Simulation summary

Within revPBE, AlHf4N3 (space group P63/mmc, hexagonal) is found to have an electronic density of states near the Fermi level (within about 0.4 eV) of 0.240 states/eV per atom.
Within GGA-PBE, AlB5P6 (space group Amm2, orthorhombic) (P = 4 GPa) is found to have an electronic density of states near the Fermi level (within about 0.4 eV) of 0.100 states/eV per atom.
Within GGA-PBE, NbTa5N6 (space group Cm, monoclinic) is found to have an electronic density of states near the Fermi level (within about 0.4 eV) of 0.117 states/eV per atom.
Within LDA, NbMn2 (space group P63/mmc) is found to have an electronic density of states near the Fermi level (within about 0.4 eV) of 1.435 states/eV per atom.
Al8Co4Hf (space group I4/mmm, tetragonal) ((110) in-plane biaxial strain of +1.5%) was studied in GGA-PBEsol, where its electronic density of states near the Fermi level (within about 0.4 eV) equals 0.619 states/eV per atom, its elastic strain energy equals 5.551 meV/atom and its average in-plane stress (σ_xx + σ_yy)/2 (tensile > 0) equals 4.399 GPa.
AgGaTe2 (space group Pmn21) was studied in PBE+D3(BJ), where its electronic density of states near the Fermi level (within about 0.4 eV) equals 0.132 states/eV per atom and its energy relative to the I-42d ordering equals 58.87 meV/atom.
Co4V2TiZrSi4 (space group Pm, monoclinic) ((001) in-plane biaxial strain of +1%) was studied in GGA-PBE, where its electronic density of states near the Fermi level (within about 0.4 eV) equals 0.830 states/eV per atom, its elastic strain energy equals 2.560 meV/atom and its average in-plane stress (σ_xx + σ_yy)/2 (tensile > 0) equals 3.168 GPa.
Ba3Mg2Hf3Bi10 (space group Amm2) was studied in GGA-PBE, where its electronic density of states near the Fermi level (within about 0.4 eV) equals 0.615 states/eV per atom.
Ta2WMoS8 (space group Cm) (+4.5% shear strain between [010] and [100]) was studied in LDA, where its electronic density of states near the Fermi level (within about 0.4 eV) equals 0.412 states/eV per atom, its elastic strain energy equals 2.114 meV/atom and its shear stress τ equals 0.797 GPa.
Within LDA, GaIn2 (space group Fmmm, orthorhombic) (chemically ordered, Fmm2) is found to have an electronic density of states near the Fermi level (within about 0.4 eV) of 0.415 states/eV per atom and an energy relative to the Fmmm ordering of 0.000 meV/atom.
Within GGA-PBEsol, AlCo6Ir2Ta3 (space group Cm, monoclinic) (P = 3 GPa) is found to have an electronic density of states near the Fermi level (within about 0.4 eV) of 1.104 states/eV per atom.
Within vdW-DF-cx, Cu3PO4F3 (space group R3, rhombohedral) (fixed Sn3PO4F3 cell) is found to have an electronic density of states near the Fermi level (within about 0.4 eV) of 0.555 states/eV per atom.
Within GGA-PBEsol, WS3 (space group P6/mmm, hexagonal) (P = 2 GPa) is found to have an electronic density of states near the Fermi level (within about 0.4 eV) of 0.520 states/eV per atom.
NiCuSeTe (space group Pmm2, orthorhombic) was studied in LDA (VWN), where its electronic density of states near the Fermi level (within about 0.4 eV) equals 0.859 states/eV per atom.
CrTaN2 (space group P-6, hexagonal) was studied in GGA-PBE, where its electronic density of states near the Fermi level (within about 0.4 eV) equals 0.498 states/eV per atom, its electron spin polarization in an energy window around E_F equals 62.91 % and its maximum local spin moment equals 1.506 μ_B.
NbTi2W3N6 (space group P3m1) (at 5 GPa) was studied in GGA-PBE, where its electronic density of states near the Fermi level (within about 0.4 eV) equals 0.402 states/eV per atom.
Within WC, AgCuCo2Nb2 (space group Pmma, orthorhombic) is found to have an electronic density of states near the Fermi level (within about 0.4 eV) of 1.288 states/eV per atom, an electron spin polarization in an energy window around E_F of -2.92 % and a maximum local spin moment of 0.534 μ_B.
Ru2SnPb3O9 (space group P4/mmm, tetragonal) was studied in AM05, where its electronic density of states near the Fermi level (within about 0.4 eV) equals 0.432 states/eV per atom, its electron spin polarization in an energy window around E_F equals -10.85 % and its maximum local spin moment equals 1.086 μ_B.
InBN2 (space group R32, rhombohedral) was studied in rev-vdW-DF2 (remark: doubtful), where its electronic density of states near the Fermi level (within about 0.4 eV) equals 0.133 states/eV per atom.
Within GGA-PBE, Co4Ag5Sn3 (space group P3m1) is found to have an electronic density of states near the Fermi level (within about 0.4 eV) of 0.765 states/eV per atom, an electron spin polarization in an energy window around E_F of -50.70 % and a maximum local spin moment of 1.746 μ_B.
Within LDA, Nb3C2 (space group Pnma, orthorhombic) is found to have an electronic density of states near the Fermi level (within about 0.4 eV) of 0.496 states/eV per atom.
Within GGA-PBE, W3NbSe8 (space group Imm2, orthorhombic) (P = 6 GPa) (remark: doubtful) is found to have an electronic density of states near the Fermi level (within about 0.4 eV) of 0.259 states/eV per atom.
Within TPSS, Ti3WO8 (space group C2/m, monoclinic) is found to have an electronic density of states near the Fermi level (within about 0.4 eV) of 0.499 states/eV per atom.
Within PBE+D3(BJ), Pt2SSe3 (space group P3m1, trigonal) is found to have an electronic density of states near the Fermi level (within about 0.4 eV) of 0.226 states/eV per atom and a relative energy taking the P-3m1 atomic ordering with 25% unlike-species pairs as zero of -1.645 meV/atom.